First-principles data

Pm3̄n Mo₃Ge(100) with a P4/mbm Nb₃Si₂(100) overlayer
functional: r2SCAN+rVV10
work of separation: 4.42 J/m²
shortest distance across: 2.47 Å
contact potential: -0.618 eV

Pm3̄n V₃Sn(110) with a Fm3̄m Ag(110) overlayer
functional: r2SCAN+rVV10
work of separation: 3.47 J/m²
shortest distance across: 2.58 Å
contact potential: 0.443 eV

P6₃/mmc WSe₂(0001) with an I4₁/amd CaCrO₄(101) overlayer
functional: r2SCAN+rVV10
work of separation: 0.339 J/m²
shortest distance across: 3.08 Å
interface dipole: -0.167 eV

I4/mmm WSi₂(110) with a Fm3̄m HfC(100) overlayer, lattice match 4
functional: r2SCAN+rVV10
work of separation: 2.68 J/m²
shortest distance across: 2.00 Å
contact potential: -0.0683 eV